transition-state theory on optB88-vdW//r²SCAN+rVV10 predicts that MoCl5 adsorbed on a full inhibitor layer of octylphosphonic acid (bound by OctPO3H2 → OctPO3H2*; 4.5 per nm²) on a-Al2O3 (7.2 OH/nm²) (simulation cell cross-section 1.11 nm²) (remark: not checked against measurements; one patch of a glass that a learned potential made; the reference layer relaxed to a lower form; the slab has a lower form; with estimated vibrations) has a log10 of the first-order rate constant for molecular desorption in s⁻¹ at 250 °C of 11.9 and a log10 of the first-order rate constant for molecular desorption in s⁻¹ at 400 °C of 13.0.
transition-state theory on HSE06-D3(BJ)//r²SCAN+rVV10 gives H2 adsorbed on a-Ta2O5 with 4.7 OH nm⁻², bearing O-Ru(C5H5)(CO)2* from O-H* + CpRu(CO)2Et → O-Ru(C5H5)(CO)2* + C2H6 (simulation cell cross-section 1.27 nm²) (remark: not checked against measurements; one patch of a glass that a learned potential made; the slab has a lower form) a log10 of the first-order rate constant for molecular desorption in s⁻¹ at 150 °C of 12.9, a log10 of the first-order rate constant for molecular desorption in s⁻¹ at 250 °C of 13.0, a log10 of the first-order rate constant for molecular desorption in s⁻¹ at 350 °C of 12.9 and a log10 of the first-order rate constant for molecular desorption in s⁻¹ at 450 °C of 12.9.
transition-state theory on rev-vdW-DF2//r²SCAN+rVV10 predicts that H2 adsorbed on TiN(111) with a full layer of O in the places of the next N, and H on one O in three, carrying the product of O-H* + MoOCl4 → O-MoOCl3* + HCl (simulation cell cross-section 0.93 nm²) (remark: not checked against measurements; the precursor's own reaction is doubtful) has a log10 of the first-order rate constant for molecular desorption in s⁻¹ at 150 °C of 12.8, a log10 of the first-order rate constant for molecular desorption in s⁻¹ at 250 °C of 12.8, a log10 of the first-order rate constant for molecular desorption in s⁻¹ at 350 °C of 12.8 and a log10 of the first-order rate constant for molecular desorption in s⁻¹ at 450 °C of 12.7.
transition-state theory on rev-vdW-DF2//r²SCAN+rVV10 gives tricarbonyl(trimethylenemethane)ruthenium adsorbed on a full inhibitor layer of aniline (bound by aniline → C6H6N* + ½ H2; 3.7 per nm²) on clean Cu(110) surface (simulation cell cross-section 1.08 nm²) (remark: not checked against measurements; with estimated vibrations) a log10 of the first-order rate constant for molecular desorption in s⁻¹ at 150 °C of 12.7.